Simulation summary

compound  space group  system  theory  remark  result
monoclinic hafnia  P21/c, no. 14  sulfur dopant on an oxygen site adjacent to a barium dopant on a hafnium site, charge +1, spin 1/2, on the O site with 3 Hf at a mean 2.08 Å, about C1 symmetry, nucleus: S with 2 O at 1.66 to 2.02 Å, 3 Hf at 2.48 to 3.21 Å and 1 Ba at 2.84 Å, part of the defect and with the most spin  HSE06  this charge is never the stable one; the isotropic part lacks core polarization  isotropic ³³S hyperfine constant 206 MHz; ³³S anisotropic hf interaction constant b (A_parallel = a_iso + 2b) 53.4 MHz
Cd-doped layered hexagonal ZnO (25% of cation sites, layers held flat)  -  in-plane cell vectors of the wurtzite phase's (0001) plane scaled by +3% biaxial strain, one special quasi-random Zn36Cd12O48 cell  r2SCAN  not checked against measurements  cell parameter a 3.430 angstrom; cell parameter c 4.750 angstrom
amorphous SiO2 after drying, with 1.4 free OH/nm² and exposed, strained Si centers  -  O atom (bonded to C and Si, and to Si of the surface; O-C 1.44 Å, O-Si 1.92 Å, O-surface Si 1.75 Å) of intact adsorbed Si(nPr)(OMe)3, adsorbate coverage of 0.69 per nm²  r2SCAN ΔSCF on r2SCAN+rVV10 geometries  not checked against measurements; one small patch, and a learned potential made the glass; the surface is metastable, as it has a lower form  core-level O 1s binding-energy shift (relative to O bonded to C and Si in gaseous Si(nPr)(OMe)3, 1.42 and 1.64 Å from its heavy neighbours) 1.58 eV; initial-state part of the O 1s shift (relative to O bonded to C and Si in gaseous Si(nPr)(OMe)3, 1.42 and 1.64 Å from its heavy neighbours) 2.60 eV; final-state (screening) part of the O 1s shift (relative to O bonded to C and Si in gaseous Si(nPr)(OMe)3, 1.42 and 1.64 Å from its heavy neighbours) -1.02 eV
amorphous phase of In-Ga-Zn-O with 3:1:1 cation stoichiometry  -  Ga atom (bonded to 4 O; 3.82 Å from the defect) at an O vacancy (charge 0; the missing O was bonded to 3 In; nearest metals In at 1.7 Å, In at 1.9 Å, In at 2.0 Å, In at 3.6 Å and Zn at 3.7 Å)  LAK on r2SCAN geometries  such values missed their lab check; a learned potential made the glass  C_Q (e²qQ/h) of ⁷¹Ga 21.1 MHz
adsorbate-free Ir (111) facet  -  Cl atom (bonded to W; Cl-W 2.35 Å) of intact adsorbed WCl6, adsorbate coverage of 0.98 per nm²  r2SCAN ΔSCF on r2SCAN+rVV10 geometries  not checked against measurements; at best metastable, as a reacted form is lower  Cl 2p3/2 BE shift, initial-state part (adsorbate-free surface WF added, reference: Cl bonded to W in gas-phase WCl6) -0.84 eV
reaction Ti(CH3)Cl3(g) + 7 SiH3Cl(g) → TiSi2(s) + 5 SiCl2(g) + 10 H2(g) + CH4(g)  -  -  r2SCAN+rVV10//rev-vdW-DF2  this method missed its lab check, putting depositions too far uphill  electronic contribution to the reaction energy 7.08 eV; reaction Gibbs energy at 200 °C with all gaseous species at partial pressures of 1 bar 2.13 eV; reaction Gibbs energy at 300 °C with all gaseous species at partial pressures of 1 bar 1.20 eV; reaction Gibbs energy at 400 °C with all gaseous species at partial pressures of 1 bar 0.26 eV
amorphous phase of In-Ga-Zn-O with 3:2:1 cation stoichiometry  -  O atom (of a hydroxyl; neighbours Ga at 1.93 Å (which has 4 O), In at 2.33 Å (6 O), In at 2.60 Å (6 O); H at 0.973 Å; 0.97 Å from the defect) at interstitial H (charge +1; as a hydroxyl; nearest metals Ga at 2.4 Å, Zn at 2.7 Å, In at 2.7 Å, Ga at 2.8 Å and In at 3.2 Å), smeared by 1 eV, energy axis anchored to the peak position measured for ZnO  r2SCAN with a full core hole  such values missed their lab check; a learned potential made the glass  oxygen K-edge XAS onset (0.25 Mb cross-section threshold) 533.83 eV; E_centroid (O K-edge XAS, 528–548 eV) 538.99 eV; energy of the 1st of 4 peaks in the oxygen K-edge X-ray absorption spectrum 535.6 eV; O K-edge photoabsorption peak location (no. 2 of 4) 537.8 eV; hν at O K-edge XAS peak 3 of 4 543.8 eV; 4th peak energy in O K-XANES (of 4 peaks) 546.3 eV
amorphous GeSe  -  reaction Ge-Se + CH3OH → Ge-OCH3 + H-Se of one molecule with one Ge-Se bond, at one 2.36 Å bond picked for a low transition state, with the attacked Ge bonded to 4 Se, and the leaving Se to 2 Ge at an angle of 97° to the bond  r2SCAN+rVV10  a learned potential made the glass  ZPE(pre-reaction complex) − ZPE(free molecule) − ZPE(empty glass) 0.04 eV; change in zero-point energy on reaction (from the free molecule and the empty glass) -0.06 eV
third transition state in the aqueous cleavage of the Si-O bond of SiF3-OTi(OH)3 (a cluster model of a silicate of Ti) by HF with H3O⁺  -  3 further explicit waters, etchant at 1 mol/L, its parts already together, associative path; at this point: Si-O breaks and H transfer  B3LYP-D4/C-PCM  -  silicon–oxygen separation along the bond to the leaving group 2.389 angstrom; absolute value of the imaginary frequency 77 cm-1
Si0.5Ge0.5(100)-(2×1):H (one H per dimer atom)  -  etch step (*Ge)2(*SiH)Ge• + IF5(g) → (*Ge)2(*SiH)GeF + IF4(g) (the dangling bond taking F from IF5), lateral cell size: 1.22 nm²  HSE06-D3(BJ)//r2SCAN+rVV10  this method missed its lab check on barriers; a barrierless path may exist; one random arrangement of the alloy; semilocal DFT tends to lower or remove radicals' barriers  barrier height ΔE‡ above the adsorbed pre-reaction complex 0.26 eV; E(TS) − E(separated reactants) -0.13 eV
platinum dialuminide  Fm-3m, no. 225  fluorite phase, constant 2 GPa hydrostatic tensile prestress, uniaxial tension along [100] with all other stresses relaxed, stress and strain measured from the prestressed state  PBEsol  past the first instability in r2SCAN  tensile stress (true) at 10% extension 7.69 GPa; tensile stress (true) at 12.5% extension 9.34 GPa; tensile stress (true) at 15% extension 11.3 GPa; tensile stress (true) at 17.5% extension 13.3 GPa; tensile stress (true) at 20% extension 15.3 GPa; tensile stress (true) at 22.5% extension 17.6 GPa
bilayer of GaSe-type GaInSe2 (Se-Ga-In-Se from the bottom) on SnSe2 in AbC AbbA stacking  -  stacking sequence read from the bottom up, capital letters denote anions, lattice-matched by strain  r2SCAN+rVV10  not checked against measurements  VBM energy at 0.25 of the way from Γ to K, with the vacuum level above the slab set to zero -6.224 eV; layer 1 contribution to the VBM (layers counted from the bottom) 15 %; layer 2 contribution to the VBM (layers counted from the bottom) 85 %; conduction band edge at M with respect to the vacuum level above the slab -5.490 eV; layer 1 contribution to the CBM (layers counted from the bottom) 96 %; layer 2 contribution to the CBM (layers counted from the bottom) 4 %
gaseous Te(NEt2)(OH)  -  name: (diethylamido)(hydroxo)tellurium  binary-encounter-Bethe (BEB) theory on G0W0 levels//ωB97X-D3(BJ)  this method missed its lab check  maximum total electron-impact ionization cross section 21.7 Å²
HfF4 (-111) surface  -  ligand transfer F* + AlCl(CH3)2 → Cl* + AlF(CH3)2, which hands Cl to a top Hf atom (originally bonded to 6 F), in-plane supercell area: 1.78 nm2  transition-state theory on RPBE//r2SCAN+rVV10  r2SCAN+rVV10 missed its lab check on barriers; a higher saddle may lie on the way; a lower path may exist  lg(k/s⁻¹) at 150 °C, reactant already adsorbed 7.6
SiMe2(NMe2)2 adsorbed on a free monolayer of WS2  -  non-dissociative adsorption, θ = 0.72 nm⁻²  r2SCAN+rVV10  -  min. nonbonded d(H···S), H in adsorbate, S in surface 2.79 angstrom; largest Si-N bond length change, adsorbed minus free molecule 0.026 angstrom
amorphous In-Zn-O with In:Zn = 1:1  -  O atom (of a hydroxyl; neighbours In at 2.12 Å (which has 6 O), In at 2.18 Å (6 O); H at 1.007 Å; 1.01 Å from the defect) at interstitial H (charge -1; as a hydroxyl; nearest metals In at 2.5 Å, In at 2.7 Å, In at 2.8 Å, In at 2.8 Å and In at 3.1 Å)  HSE06 ΔSCF on r2SCAN geometries  a learned potential made the glass; it may ionize in a larger cell; metals trap two of the electrons, and in HSE06 such forms are almost never as stable as charge +1; without the cell's charged background, about 0.2 eV higher per unit of positive charge  O 1s chemical shift in binding energy, referenced to the average of all O sites in the defect-free film 1.00 eV